First-principles data

At the r2SCAN+rVV10 level, Ta2CSe2 (P-3m1) shows a heat of formation of -0.92 eV atom⁻¹.